At the PBE level, Ni1 Pt1 Si2 in Pmc21 ((100) biaxial strain, ε = -2.4%) shows a volume of 13.5 Å³ per atom. According to SevenNet-0 (machine-learned potential), Al2 As2 In1 P1 in I-4m2 (at 1 GPa) has a volume of 24.0 Å³ per atom. At the PBEsol level, sodium lanthanum titanate in P4/mmm shows a volume of 11.6 Å³ per atom. At the PBE level, O4 Si1 Sn1 in Cmmm ((010) biaxial strain, ε = +2%) shows a volume of 10.6 Å³ per atom. According to PBEsol, Cd1 Li2 Se4 Si1 in I-4 ((001) biaxial strain, ε = -1.2%) has a volume of 23.8 Å³ per atom. At the MACE-MPA-0 (machine-learned potential) level, Fe2 Ni2 Pd1 Pt3 in Pmm2 shows a volume of 13.8 Å³ per atom. According to PBEsol, C1 Li4 O6 Sn1 in C2 (at 16 GPa) has a volume of 8.9 Å³ per atom. According to PET-MAD-S 1.6 (machine-learned potential), Al1 Ga1 In2 Sb4 in R3m (under uniaxial strain of -1% in the [11-20] direction) has a volume of 31.9 Å³ per atom. At the r2SCAN level, zirconium titanate in I-4m2 shows a volume of 12.9 Å³ per atom. According to PET-MAD-S 1.6 (machine-learned potential), CdHgZnTe3 in P3m1 has a volume of 33.0 Å³ per atom. According to PBE, La2 Mg1 O4 in I4/mmm ((001) biaxial strain, ε = -0.8%) has a volume of 13.7 Å³ per atom. At the PET-OMAD-S (machine-learned potential) level, K5 Li1 S6 in Amm2 shows a volume of 27.7 Å³ per atom.